When hexagonal YZn₃P₃(101̄1) surface (P6₃/mmc) is calculated with DFT (r2SCAN) (remark: may be polar), the surface energy is 0.9 J/m².

When tetragonal Ti₂Os₄SnSi(111) surface (P4/mmm) is calculated with DFT (r2SCAN), the surface energy is 2.6 J/m².

When orthorhombic Ca₂Pd₂Ge(021) surface (Cmce) is calculated with r2SCAN+rVV10, the surface energy is 1.1 J/m².

We ran DFT (r2SCAN) on orthorhombic Rh₅Ge₃(111) surface (Pbam) and found that its surface energy is 1.8 J/m².

We ran DFT (r2SCAN) on rhombohedral Hf₂Zr₅B₄N₄(0001) surface (R3̄m) and found that its surface energy is 2.4 J/m².

When tetragonal CoAg₆Al₂(001) surface (I4/mmm) is calculated with DFT (r2SCAN), the surface energy is 1.0 J/m².

When orthorhombic Ta₆C₅(001) surface (Cmmm) is calculated with DFT (r2SCAN), the surface energy is 1.9 J/m².

When the (010) surface of FeCoGe2 (P21) is calculated with DFT (r2SCAN), the surface energy is 1.2 J/m².

When triclinic ZrNb₂Cl₆(111̄) surface (P1̄) is calculated with r2SCAN+rVV10, the surface energy is 0.3 J/m².

When tetragonal CaCdBe(SO₄)F₄(310) surface (I4̄m2) is calculated with DFT (r2SCAN), the surface energy is 0.5 J/m².

When tetragonal NdMgGa₂(116) surface (I4₁/amd) is calculated with DFT (r2SCAN), the surface energy is 1.0 J/m².

When tetragonal ReAlGe(110) surface (I4mm) is calculated with DFT (r2SCAN), the surface energy is 2.1 J/m².

We ran DFT (r2SCAN) on trigonal Zr₈Si₂C₇(011̄3) surface (P3̄m1) and found that its surface energy is 2.0 J/m².

When cubic Mg₁₇Si₁₂(310) surface (I4̄3m) is calculated with DFT (r2SCAN) (remark: perhaps lowered by a distortion), the surface energy is 0.5 J/m².

We ran DFT (r2SCAN) on cubic InSi₂₃(210) surface (Pm3̄n) and found that its surface energy is 1.1 J/m².

When orthorhombic Sc₂NiGa₂(001) surface (Amm2) (no spin) is calculated with DFT (r2SCAN), the surface energy is 1.3 J/m².